Simulation summary

At the G0W0@ωB97X-D3(BJ)//ωB97X-D3(BJ) level, gaseous BMe2(OPh) (name: dimethyl(phenoxy)borane) (remark: not checked against measurements) shows a binding energy of the occupied level numbered 18 from the HOMO, degenerate sets counted once of 22.1 eV, a binding energy of the occupied level numbered 19 from the HOMO, degenerate sets counted once of 22.8 eV, a binding energy of the occupied level numbered 20 from the HOMO, degenerate sets counted once of 23.6 eV, a binding energy of the occupied level numbered 21 from the HOMO, degenerate sets counted once of 26.4 eV and a binding energy of the occupied level numbered 22 from the HOMO, degenerate sets counted once of 32.0 eV.

At the G0W0@ωB97X-D3(BJ)//ωB97X-D3(BJ) level, gaseous SiH3(OCH2CF3) (name: (2,2,2-trifluoroethoxy)silane) (remark: not checked against measurements) shows a binding energy of the occupied level numbered 18 from the HOMO, degenerate sets counted once of 41.3 eV.